First-principles data

compound & theory & density of electronic states g(E) within roughly 0.4 eV on either side of the Fermi level [states/eV per atom] \\
\hline
alpha-pentatantalum trisilicide & HSEsol & 0.300 \\